Au diffusion along the coincident-site Ir(111)/SiO2(0001) heterointerface (O-terminated α-quartz SiO2), 13:4 supercell match, relative rotation 13.9°, with the strain (-0.4% and -0.4%) applied to SiO2 | r2SCAN (remark: this method missed its lab check; an idealized interface; may depend on the cell's width) | diffusion barrier of the Au interstitial or interstitialcy along [-101]: 1.57 eV | diffusion barrier of the Au interstitial or interstitialcy along [1-21]: 1.57 eV